[OFR2] TlPdF3 (space group Pm-3m), neutral Pd vacancy (V_Pd), 40-atom host supercell, chemical potentials taken from the elemental phases (remark: doubtful: it includes the strain energy of another functional's geometry): energy of formation = -0.75 eV